DFT results

Calculations on Al in place of one Ni atom in the top plane of the ferromagnetic Ni(111) surface with rev-vdW-DF2 (remark: this method missed its lab check on pure metals) yield a substitution energy (Al taken from solid Al, Ni returned to ferromagnetic solid Ni) of -1.77 eV and a segregation energy (from the like site 4.0 Å deep, negative if this site is favored) of -0.24 eV.
With rev-vdW-DF2, we obtain for substitutional Sb at a lattice site 4.0 Å below the ferromagnetic Co(0001) surface (remark: this method missed its lab check on pure metals) a substitution energy (Sb taken from gaseous SbH3 minus 3/2 H2, Co returned to ferromagnetic solid Co) of -0.64 eV.
With BEEF-vdW on rescaled rev-vdW-DF2 geometries, we obtain for Mg-substituted NbSi$_2$(10-12) (Si-terminated, one Si → Mg, site depth 0.4 Å) (remark: the same calculation in rev-vdW-DF2 missed its lab check on pure metals) a substitution energy (Mg taken from solid Mg, Si returned to solid Si) of 0.58 eV and a segregation energy (from the like site 4.1 Å deep, negative if this site is favored) of -1.06 eV.
Calculations on Ru in place of one Ni atom 2.1 Å below the Al/Ni-terminated NiAl(110) surface with RPBE on rescaled rev-vdW-DF2 geometries (remark: the same calculation in rev-vdW-DF2 missed its lab check on pure metals) yield a substitution energy (Ru taken from solid Ru, Ni returned to ferromagnetic solid Ni) of 0.06 eV and a segregation energy (from the like site 4.2 Å deep, negative if this site is favored) of 0.12 eV.
With r2SCAN+rVV10 on rescaled rev-vdW-DF2 geometries, we obtain for one Cu atom filling a single Ta vacancy 1.3 Å beneath the Al-terminated (110) facet of Al$_3$Ta (Cu relaxes off the site) (remark: the same calculation in rev-vdW-DF2 missed its lab check on pure metals) a substitution energy (Cu taken from solid Cu, Ta returned to solid Ta) of 1.79 eV and a segregation energy (from the like site 4.0 Å deep, negative if this site is favored) of -0.09 eV.
Calculations on substitutional Al at a lattice site 4.6 Å below the stepped Ir(211) surface with r2SCAN+rVV10 on rescaled rev-vdW-DF2 geometries (remark: the same calculation in rev-vdW-DF2 missed its lab check on pure metals) yield a substitution energy (Al taken from solid Al, Ir returned to solid Ir) of -1.44 eV.
With rev-vdW-DF2, we obtain for Cu_Co in CoSi(100) (Co/Si-terminated, site depth 3.0 Å) (remark: this method missed its lab check on pure metals; the clean slab may be magnetic) a substitution energy (Cu taken from solid Cu, Co returned to ferromagnetic solid Co) of 1.10 eV.
With rev-vdW-DF2, we obtain for Cu_Ni in NiSi(010) (Ni/Si-terminated, site depth 1.6 Å) (axes b < a < c) (remark: this method missed its lab check on pure metals) a substitution energy (Cu taken from solid Cu, Ni returned to ferromagnetic solid Ni) of 1.19 eV and a segregation energy (from the like site 5.0 Å deep, negative if this site is favored) of -0.09 eV.
With rev-vdW-DF2, we obtain for Ti substituting for one Cu atom at a depth of 3.7 Å in Cu(110) (remark: this method missed its lab check on pure metals) a substitution energy (Ti taken from solid Ti, Cu returned to solid Cu) of 0.21 eV.
With RPBE on rescaled rev-vdW-DF2 geometries, we obtain for As replacing one Ni atom at a depth of 3.8 Å in Ni-terminated δ-Ni$_2$Si(100) (axes b < a < c, As relaxes off the site) (remark: the same calculation in rev-vdW-DF2 missed its lab check on pure metals; the clean slab may be magnetic; a host atom moved far off its site) a substitution energy (As taken from gaseous AsH3 minus 3/2 H2, Ni returned to ferromagnetic solid Ni) of 1.53 eV.
With BEEF-vdW on rescaled rev-vdW-DF2 geometries, we obtain for Ti in place of one W atom 2.2 Å below the W(110) surface (remark: the same calculation in rev-vdW-DF2 missed its lab check on pure metals) a substitution energy (Ti taken from solid Ti, W returned to solid W) of -0.79 eV and a segregation energy (from the like site 4.4 Å deep, negative if this site is favored) of 0.01 eV.
Calculations on As-substituted Al$_3$Ti(110) (Al-terminated, one Al → As, site depth 5.4 Å) with RPBE on rescaled rev-vdW-DF2 geometries (remark: the same calculation in rev-vdW-DF2 missed its lab check on pure metals) yield a substitution energy (As taken from gaseous AsH3 minus 3/2 H2, Al returned to solid Al) of -0.47 eV.
With RPBE on rescaled rev-vdW-DF2 geometries, we obtain for substitutional S on one Si site 2.5 Å below the Si-terminated (112) surface of tetragonal WSi$_2$ (remark: the same calculation in rev-vdW-DF2 missed its lab check on pure metals) a substitution energy (S taken from gaseous H2S minus H2, Si returned to solid Si) of 1.53 eV and a segregation energy (from the like site 4.4 Å deep, negative if this site is favored) of -0.07 eV.
Calculations on Ge_Ta defect at a depth of 3.7 Å in N-terminated ε-TaN(10-11) with RPBE on rescaled rev-vdW-DF2 geometries (remark: the same calculation in rev-vdW-DF2 missed its lab check on pure metals; metastable, as a structure with a displaced host atom lies lower) yield a substitution energy (Ge taken from solid Ge, Ta returned to solid Ta) of 5.15 eV.
With RPBE on rescaled rev-vdW-DF2 geometries, we obtain for Ta in place of one Co atom 0.7 Å below the Si-terminated CoSi2(111) surface (remark: the same calculation in rev-vdW-DF2 missed its lab check on pure metals; the thin clean slab is slightly more stable with its upper planes slid) a substitution energy (Ta taken from solid Ta, Co returned to ferromagnetic solid Co) of 1.50 eV and a segregation energy (from the like site 3.8 Å deep, negative if this site is favored) of -0.66 eV.
With BEEF-vdW on rescaled rev-vdW-DF2 geometries, we obtain for O in place of one Si atom in the top plane of the Si-terminated C54-TiSi2(111) surface (axes a < b < c, O relaxes off the site) (remark: the same calculation in rev-vdW-DF2 missed its lab check on pure metals; the clean surface is partly reconstructed) a substitution energy (O taken from gaseous H2O minus H2, Si returned to solid Si) of -0.80 eV and a segregation energy (from the like site 4.4 Å deep, negative if this site is favored) of -2.68 eV.
With BEEF-vdW on rescaled rev-vdW-DF2 geometries, we obtain for In-substituted Mo$_3$Si(110) (Si-terminated, one Si → In, site depth 3.2 Å) (remark: the same calculation in rev-vdW-DF2 missed its lab check on pure metals) a substitution energy (In taken from gaseous InH3 minus 3/2 H2, Si returned to solid Si) of 0.19 eV.
With BEEF-vdW on rescaled rev-vdW-DF2 geometries, we obtain for Mg in place of one Ti atom 1.3 Å below the Al-terminated γ-TiAl(110) surface (indices of the four-atom cell) (remark: the same calculation in rev-vdW-DF2 missed its lab check on pure metals) a substitution energy (Mg taken from solid Mg, Ti returned to solid Ti) of 0.70 eV and a segregation energy (from the like site 4.2 Å deep, negative if this site is favored) of -0.15 eV.
With BEEF-vdW on rescaled rev-vdW-DF2 geometries, we obtain for Ge in place of one Pd atom 3.9 Å below the Pd(100) surface (remark: the same calculation in rev-vdW-DF2 missed its lab check on pure metals) a substitution energy (Ge taken from solid Ge, Pd returned to solid Pd) of -1.64 eV.
Calculations on Sb in place of one Ni atom 3.8 Å below the Si-terminated NiSi2(111) surface with RPBE on rescaled rev-vdW-DF2 geometries (remark: the same calculation in rev-vdW-DF2 missed its lab check on pure metals; metastable, as a structure with a displaced host atom lies lower) yield a substitution energy (Sb taken from gaseous SbH3 minus 3/2 H2, Ni returned to ferromagnetic solid Ni) of 4.03 eV.
Calculations on S in place of one Ru atom 0.8 Å below the stepped Ru(10-15) surface (S relaxes off the site) with rev-vdW-DF2 (remark: this method missed its lab check on pure metals; metastable, as the impurity lies lower away from the site) yield a substitution energy (S taken from gaseous H2S minus H2, Ru returned to solid Ru) of -0.64 eV and a segregation energy (from the like site 3.9 Å deep, negative if this site is favored) of -2.37 eV.
Calculations on substitutional N on one Si site 2.5 Å below the Si-terminated (112) surface of tetragonal MoSi$_2$ with r2SCAN+rVV10 on rescaled rev-vdW-DF2 geometries (remark: the same calculation in rev-vdW-DF2 missed its lab check on pure metals; metastable, as a structure with a displaced host atom lies lower) yield a substitution energy (N taken from gaseous NH3 minus 3/2 H2, Si returned to solid Si) of 2.93 eV and a segregation energy (from the like site 4.4 Å deep, negative if this site is favored) of -1.24 eV.
Calculations on substitutional As at a lattice site 4.0 Å below the stepped Mo(321) surface with BEEF-vdW on rescaled rev-vdW-DF2 geometries (remark: the same calculation in rev-vdW-DF2 missed its lab check on pure metals) yield a substitution energy (As taken from gaseous AsH3 minus 3/2 H2, Mo returned to solid Mo) of -0.19 eV.
Calculations on Ru on Ta's site in amorphous Ta75Si25 (mean over sites) with RPBE on r2SCAN geometries (remark: not checked against measurements; a learned potential made the glass) yield a substitution energy (against bulk Ru and bulk Ta) of -0.70 eV.
With RPBE on rescaled rev-vdW-DF2 geometries, we obtain for one C atom filling a single Ir vacancy 0.6 Å beneath the Si-terminated (011) facet of IrSi (axes b < a < c, C relaxes off the site) (remark: the same calculation in rev-vdW-DF2 missed its lab check on pure metals) a substitution energy (C taken from gaseous CH4 minus 2 H2, Ir returned to solid Ir) of 4.29 eV.
Calculations on substitutional Ta at the Sc site 0.2 Å below the Al/Sc-terminated Al$_3$Sc(111) surface with RPBE on rescaled rev-vdW-DF2 geometries (remark: the same calculation in rev-vdW-DF2 missed its lab check on pure metals) yield a substitution energy (Ta taken from solid Ta, Sc returned to solid Sc) of 0.53 eV and a segregation energy (from the like site 4.9 Å deep, negative if this site is favored) of -0.31 eV.
Calculations on a substitutional Hf atom in the top layer of Rh(100) with RPBE on rescaled rev-vdW-DF2 geometries (remark: the same calculation in rev-vdW-DF2 missed its lab check on pure metals) yield a substitution energy (Hf taken from solid Hf, Rh returned to solid Rh) of -2.36 eV and a segregation energy (from the like site 3.7 Å deep, negative if this site is favored) of -0.11 eV.
Calculations on Mo in place of one N atom 2.1 Å below the TiN(100) surface with rev-vdW-DF2 (remark: this method missed its lab check on pure metals; metastable, as a structure with a displaced host atom lies over 1 eV lower) yield a substitution energy (Mo taken from solid Mo, N returned to gaseous NH3 minus 3/2 H2) of 10.29 eV and a segregation energy (from the like site 4.3 Å deep, negative if this site is favored) of 0.27 eV.
With r2SCAN+rVV10 on rescaled rev-vdW-DF2 geometries, we obtain for Zn in place of one Ta atom 1.2 Å below the Si-terminated TaSi2(10-12) surface (remark: the same calculation in rev-vdW-DF2 missed its lab check on pure metals) a substitution energy (Zn taken from solid Zn, Ta returned to solid Ta) of 2.00 eV and a segregation energy (from the like site 4.2 Å deep, negative if this site is favored) of -1.96 eV.
With rev-vdW-DF2, we obtain for Al-substituted ZrSi$_2$(021) (Si-terminated, one Si → Al, site depth 5.3 Å) (axes c < a < b) (remark: this method missed its lab check on pure metals) a substitution energy (Al taken from solid Al, Si returned to solid Si) of 0.30 eV.
With BEEF-vdW on rescaled rev-vdW-DF2 geometries, we obtain for N in place of one Si atom 0.4 Å below the Sc-terminated ScSi(010) surface (axes c < a < b, N relaxes off the site) (remark: the same calculation in rev-vdW-DF2 missed its lab check on pure metals; run without spin, though it may be magnetic; a host atom moved far off its site) a substitution energy (N taken from gaseous NH3 minus 3/2 H2, Si returned to solid Si) of 1.10 eV and a segregation energy (from the like site 5.4 Å deep, negative if this site is favored) of -0.68 eV.
With rev-vdW-DF2, we obtain for the Cu_Ru defect 4.2 Å beneath the CsCl-type RuSi(110) surface with mixed Ru/Si termination (remark: this method missed its lab check on pure metals) a substitution energy (Cu taken from solid Cu, Ru returned to solid Ru) of 2.16 eV.